the gas-phase reaction BMe(OH)2 → BMe(OH) + OH | ωB97M(2)//PBE0-D3(BJ) (remark: not checked against measurements) | bond dissociation enthalpy at 298 K 618.5 kJ/mol
gas-phase reaction SeH(SiMe3) → SeH + SiMe3 | r²SCAN-D4//PBE0-D3(BJ) | bond dissociation enthalpy at 298 K 332.2 kJ/mol
the gas-phase reaction BMe2(NC4H8) → BMe2 + NC4H8, NC4H8: pyrrolidino | r²SCAN-D4//PBE0-D3(BJ) (remark: not checked against measurements) | bond dissociation enthalpy at 298 K 477.4 kJ/mol
gas-phase reaction PH2Br → PH2 + Br | ωB97M-V//PBE0-D3(BJ) | bond dissociation enthalpy at 298 K 265.7 kJ/mol | Gibbs energy of reaction at 298 K and 1 bar 230 kJ/mol | Gibbs energy of reaction at 500 K and 1 bar 205 kJ/mol | Gibbs energy of reaction at 700 K and 1 bar 181 kJ/mol
gas-phase reaction LaBr3 → LaBr2 + Br | CCSD(T)//PBE0-D3(BJ) (remark: not checked against measurements) | bond dissociation enthalpy at 298 K 449.2 kJ/mol
gas-phase reaction TaEtF4 → TaEtF3 + F | r²SCAN-D4//PBE0-D3(BJ) | bond dissociation enthalpy at 298 K 597.9 kJ/mol
gas-phase reaction RhI → Rh + I | CCSD(T)//PBE0-D3(BJ) (remark: not checked against measurements; spin-orbit coupling is treated only roughly; a ground state's spin is unsure; the program warned about an electronic state) | bond dissociation enthalpy at 298 K 296.8 kJ/mol
gas-phase reaction Ba(dmae)2 → Ba(dmae) + dmae, dmae: 2-dimethylaminoethoxo | ωB97M-V//PBE0-D3(BJ) (remark: not checked against measurements) | bond dissociation enthalpy at 298 K 438.2 kJ/mol | Gibbs energy of reaction at 298 K and 1 bar 375 kJ/mol | Gibbs energy of reaction at 500 K and 1 bar 329 kJ/mol | Gibbs energy of reaction at 700 K and 1 bar 284 kJ/mol
gas-phase reaction Ca(Me-amd)2 → Ca(Me-amd) + Me-amd, Me-amd: N,N'-dimethylacetamidinato | ωB97M(2)//PBE0-D3(BJ) (remark: not checked against measurements) | bond dissociation enthalpy at 298 K 417.1 kJ/mol
gas-phase reaction Al(NHMe)3 → Al(NHMe)2 + NHMe | r²SCAN-D4//PBE0-D3(BJ) (remark: not checked against measurements) | bond dissociation enthalpy at 298 K 380.2 kJ/mol
gas-phase reaction Ni(PMe3)2 → Ni(PMe3) + PMe3 | ωB97M(2)//PBE0-D3(BJ) (remark: this method missed its lab check; a ground state's spin is unsure) | bond dissociation enthalpy at 298 K 222.6 kJ/mol
gas-phase reaction Zr(NMe2)3(NEt2) → Zr(NMe2)2(NEt2) + NMe2 | ωB97M-V//PBE0-D3(BJ) (remark: not checked against measurements) | bond dissociation enthalpy at 298 K 373.2 kJ/mol | Gibbs energy of reaction at 298 K and 1 bar 316 kJ/mol | Gibbs energy of reaction at 500 K and 1 bar 275 kJ/mol | Gibbs energy of reaction at 700 K and 1 bar 235 kJ/mol
gas-phase reaction SiCpF3 → SiF3 + Cp | r²SCAN-D4//PBE0-D3(BJ) (remark: not checked against measurements) | bond dissociation enthalpy at 298 K 317.4 kJ/mol
gas-phase reaction Ga(mmp)3 → Ga(mmp)2 + mmp, mmp: 1-methoxy-2-methyl-2-propoxo | ωB97M(2)//PBE0-D3(BJ) (remark: not checked against measurements) | bond dissociation enthalpy at 298 K 410.7 kJ/mol
the gas-phase reaction GeMe3(NHiPr) → GeMe3 + NHiPr | r²SCAN-D4//PBE0-D3(BJ) (remark: not checked against measurements) | bond dissociation enthalpy at 298 K 317.6 kJ/mol
the gas-phase reaction TeH(SiH3) → TeH + SiH3 | CCSD(T)//PBE0-D3(BJ) (remark: spin-orbit coupling is treated only roughly) | bond dissociation enthalpy at 298 K 258.9 kJ/mol